BaGaAlO$_4$ (space group C2) by r2SCAN meta-GGA => bulk modulus 78 GPa
In$_{31}$TcTe$_{16}$S$_{32}$ (space group P1) by r2SCAN+rVV10 => bulk modulus 20 GPa
Ca$_2$Ga$_2$GeO$_7$ (space group P2$_1$) by r2SCAN meta-GGA => bulk modulus 94 GPa
Fe$_3$Al$_8$ (space group C2/c) by r2SCAN meta-GGA => bulk modulus 114 GPa